Computed values

compound & symmetry & case & theory & remark & result \\
\hline
InGa2SbAs2 & No. 156 & - & PBEsol & doubtful & Hill shear modulus 30.74 GPa; polycrystalline Young's modulus (Hill) 78.23 GPa; second-order elastic constant C11 102.1 GPa; second-order elastic constant C12 37.96 GPa; second-order elastic constant C13 30.19 GPa; second-order elastic constant C33 114.5 GPa \\
Ge2SSe & No. 166 & - & PBEsol & - & compression modulus 69 GPa \\
Hf2CTe2 & No. 139 & - & rev-vdW-DF2 & - & ΔHf -0.51 eV per atom \\
VTaMoC3 & No. 156 & - & SevenNet-l3i5 (machine-learned potential) & without LO-TO splitting & highest Γ-point phonon frequency 625 cm-1 \\
Ga4TeSeS2 & P3m1 & - & PBE+D3(BJ) & without LO-TO splitting & highest Γ-point phonon frequency 328 cm-1 \\
BiSb3Se2Te4 & - & sheet, -0.5% uniaxial strain along a shortest lattice vector & PBEsol & - & valence band maximum below the vacuum level 5.05 eV \\
BaSrHf2O6 & No. 123 & - & PBEsol & - & lattice constant a 4.121 Å; lattice parameter c 8.241 Å; theoretical density 8.044 g/cm3; nearest-neighbor distance averaged over all atoms 2.223 Å; minimum distance from Ba to its nearest neighbors 2.914 Å; maximum first-shell Ba–neighbour separation r_max 2.947 Å \\
CdTaO3 & No. 221 & - & SCAN & - & ΔHf -2.19 eV per atom \\
CsRbLi4Cl6 & No. 12 & - & PBE & - & theoretical density 2.595 g/cm3; nearest-neighbor distance averaged over all atoms 2.587 Å; lattice constant a 6.888 Å; lattice parameter b 12.59 Å; lattice parameter c 6.886 Å; β angle of the conventional unit cell 100.6 ° \\
GaSc3N4 & Pm & - & PBEsol & - & me* 0.58 m_0 \\
MnFe2Pt9 & No. 123 & - & PBEsol & doubtful: it includes the strain energy of another functional's geometry & ΔHf -0.20 eV per atom \\
Na2Mg2CS & P4mm & - & PET-MAD-S 1.6 (machine-learned potential) & - & ΔHf -0.38 eV per atom \\
WMo2VS8 & No. 44 & [001], [010] shear strain component = +1.5% & PBE+D3(BJ) & - & density of electronic states g(E) within roughly 0.4 eV on either side of the Fermi level 0.235 states/eV per atom; elastic strain energy 0.220 meV atom⁻¹; τ 0.275 GPa \\
VPt2S6 & No. 12 & - & PBE+D3(BJ) & - & mean distance between the sulfur site and the 3 closest atoms 2.388 Å \\
Fe5Pt2Ni3 & No. 123 & +1% biaxial strain parallel to (001), zero out-of-plane strain & PET-OMat-S (machine-learned potential) & - & elastic strain energy 3.320 meV atom⁻¹; ⟨σ∥⟩ (tension positive) 3.950 GPa \\
Mg3Zn3TeS2Se3 & No. 157 & - & PET-OMat-S (machine-learned potential) & without LO-TO splitting & highest Γ-point phonon frequency 350 cm-1 \\